Calculated properties

At the binary-encounter-Bethe (BEB) theory on G0W0 levels//ωB97X-D3(BJ) level, gaseous 1,2,4,5-C6H2F4 (name: 1,2,4,5-tetrafluorobenzene) (remark: not checked against measurements) shows a total electron impact ionisation cross-section at 70 eV of 14.7 Å², a total electron impact ionisation cross-section at 100 eV of 15.3 Å², a total electron impact ionisation cross-section at 200 eV of 13.3 Å², a total electron impact ionisation cross-section at 500 eV of 8.42 Å² and a total electron impact ionisation cross-section at 1000 eV of 5.27 Å².